Simulation summary

At the HISS level, the (10-10) facet of Ir$_3$Mg$_2$Sb (space group P-3m1) (3.8 Å film) shows a calculated E$_{gap}$ of 0.00 eV.